Calculated properties

La3NbN4 [Pmn21, No. 31] | DFT (r2SCAN) | mean net atomic charge of La from Bader analysis 1.57 e | mean net atomic charge of Nb from Bader analysis 2.21 e | mean net atomic charge of N from Bader analysis -1.73 e
Zr2SiAsTe2 [P-4m2, No. 115] | r2SCAN+rVV10 | mean net atomic charge of Zr from Bader analysis 1.62 e | mean net atomic charge of Si from Bader analysis -0.40 e | mean net atomic charge of As from Bader analysis -0.97 e | mean net atomic charge of Te from Bader analysis -0.94 e
MnRhPdIn [I-4m2, No. 119] | DFT (r2SCAN) | mean net atomic charge of Mn from Bader analysis 0.84 e | mean net atomic charge of Rh from Bader analysis -0.78 e | mean net atomic charge of Pd from Bader analysis -0.66 e | mean net atomic charge of In from Bader analysis 0.60 e
KMgSbTe3 [P21/m] | r2SCAN+rVV10 | mean net atomic charge of K from Bader analysis 0.81 e | mean net atomic charge of Mg from Bader analysis 1.59 e | mean net atomic charge of Sb from Bader analysis 0.68 e | mean net atomic charge of Te from Bader analysis -1.03 e
sodium phosphide [P63cm, No. 185] | DFT (r2SCAN) | mean net atomic charge of Na from Bader analysis 0.77 e | mean net atomic charge of P from Bader analysis -2.32 e
Mg3SnTe4 [I-42m, No. 121] | r2SCAN+rVV10 | mean net atomic charge of Mg from Bader analysis 1.60 e | mean net atomic charge of Sn from Bader analysis 0.71 e | mean net atomic charge of Te from Bader analysis -1.38 e
Y6Ir5 [Immm, No. 71] | DFT (r2SCAN) | mean net atomic charge of Y from Bader analysis 1.64 e | mean net atomic charge of Ir from Bader analysis -1.96 e
LaNiRhSi2 [P4/nmm, No. 129] | DFT (r2SCAN) | mean net atomic charge of La from Bader analysis 1.54 e | mean net atomic charge of Ni from Bader analysis -0.76 e | mean net atomic charge of Rh from Bader analysis -0.93 e | mean net atomic charge of Si from Bader analysis 0.07 e
CaHg4F12 [I4/mmm, No. 139] | DFT (r2SCAN) | mean net atomic charge of Ca from Bader analysis 1.71 e | mean net atomic charge of Hg from Bader analysis 1.52 e | mean net atomic charge of F from Bader analysis -0.65 e
RbNaAg2Cl4 [I222] | r2SCAN+rVV10 | mean net atomic charge of Rb from Bader analysis 0.86 e | mean net atomic charge of Na from Bader analysis 0.88 e | mean net atomic charge of Ag from Bader analysis 0.53 e | mean net atomic charge of Cl from Bader analysis -0.70 e
La8Ru2Rh3 [C2/m, No. 12] | DFT (r2SCAN) | mean net atomic charge of La from Bader analysis 1.04 e | mean net atomic charge of Ru from Bader analysis -1.75 e | mean net atomic charge of Rh from Bader analysis -1.62 e
Be2PN3 [Cmc21] | DFT (r2SCAN) | mean net atomic charge of Be from Bader analysis 1.73 e | mean net atomic charge of P from Bader analysis 3.58 e | mean net atomic charge of N from Bader analysis -2.34 e
GeMoO4 [I41md, No. 109] | r2SCAN+U | mean net atomic charge of Ge from Bader analysis 2.55 e | mean net atomic charge of Mo from Bader analysis 2.41 e | mean net atomic charge of O from Bader analysis -1.24 e
RbVCl5 [Imm2, No. 44] | r2SCAN+U+rVV10 | mean net atomic charge of Rb from Bader analysis 0.90 e | mean net atomic charge of V from Bader analysis 1.91 e | mean net atomic charge of Cl from Bader analysis -0.56 e
Mg2Ag7InSb2 [Cmmm, No. 65] | DFT (r2SCAN) | mean net atomic charge of Mg from Bader analysis 1.59 e | mean net atomic charge of Ag from Bader analysis -0.26 e | mean net atomic charge of In from Bader analysis 0.46 e | mean net atomic charge of Sb from Bader analysis -0.90 e
Hf8C4N3 [C2/m, No. 12] | DFT (r2SCAN) | mean net atomic charge of Hf from Bader analysis 1.85 e | mean net atomic charge of C from Bader analysis -2.22 e | mean net atomic charge of N from Bader analysis -1.97 e
Y2Mo3Ge4 [P21/c, No. 14] | DFT (r2SCAN) | mean net atomic charge of Y from Bader analysis 1.58 e | mean net atomic charge of Mo from Bader analysis 0.25 e | mean net atomic charge of Ge from Bader analysis -0.97 e
Mo2Sb2O11 [R-3m] | r2SCAN+rVV10 | mean net atomic charge of Mo from Bader analysis 2.79 e | mean net atomic charge of Sb from Bader analysis 3.30 e | mean net atomic charge of O from Bader analysis -1.11 e
Na3LaSc2Te6 [C2/m, No. 12] | r2SCAN+rVV10 | mean net atomic charge of Na from Bader analysis 0.85 e | mean net atomic charge of La from Bader analysis 1.73 e | mean net atomic charge of Sc from Bader analysis 1.72 e | mean net atomic charge of Te from Bader analysis -1.29 e
Ni7P4 [P-6m2, No. 187] | DFT (r2SCAN) | mean net atomic charge of Ni from Bader analysis 0.24 e | mean net atomic charge of P from Bader analysis -0.42 e
LaIrPdAs2 [P4/nmm] | DFT (r2SCAN) | mean net atomic charge of La from Bader analysis 1.64 e | mean net atomic charge of Ir from Bader analysis -0.78 e | mean net atomic charge of Pd from Bader analysis -0.37 e | mean net atomic charge of As from Bader analysis -0.25 e
C16H16BrF3O2 [P21, No. 4] | r2SCAN+rVV10 | mean net atomic charge of C from Bader analysis 0.24 e | mean net atomic charge of H from Bader analysis 0.04 e | mean net atomic charge of O from Bader analysis -1.19 e | mean net atomic charge of Br from Bader analysis -0.07 e | mean net atomic charge of F from Bader analysis -0.68 e
BaNi2Zn3 [Cmcm, No. 63] | DFT (r2SCAN) | mean net atomic charge of Ba from Bader analysis 1.14 e | mean net atomic charge of Ni from Bader analysis -0.43 e | mean net atomic charge of Zn from Bader analysis -0.09 e
LiAgCl2 [I-42d, No. 122] | DFT (r2SCAN) | mean net atomic charge of Li from Bader analysis 0.90 e | mean net atomic charge of Ag from Bader analysis 0.58 e | mean net atomic charge of Cl from Bader analysis -0.74 e